First-principles data

With revTPSS, we obtain for Cs2 F5 O1 Rb1 Ta1 (space group I4mm) (remark: doubtful: a missing or small moment may come from starting with too little spin, or none) an electronic density of states near the Fermi level (within about 0.2 eV) of 0.550 states/eV per atom.
With r²SCANh, we obtain for Ag1 Al1 Mg1 Se3 (space group Cm) a calculated energy gap of 1.9 eV.
Calculations on S6 Sn1 Ta1 V1 (space group P-31m) with LDA (remark: not the ground state; doubtful: it includes the strain energy of another functional's geometry) yield a ΔHf of -0.8 eV per atom.
With PBEsol, we obtain for Mn1 Ru3 Ti2 (space group P4/mmm) (on the lattice of V2MnRu3) a ⟨dNN⟩ of 2.568 Å and a mean Ti-site bond distance (CN = 14) of 2.756 Å.